{"compound": "single Fe atom adsorbed on a free-standing 1H-MoS₂ monolayer containing one substitutional Nb at one Mo site", "system": "at the relaxed adatom position", "method": "r2SCAN+rVV10", "Bader charge of Fe [e]": 0.79, "site-projected moment of Fe (Hirshfeld scheme) [μ_B]": 2.83, "net magnetic moment (spin) [μ_B]": 3, "r_min(Fe–S) [Å]": 2.22, "r_min(Fe–Nb) [Å]": 2.66}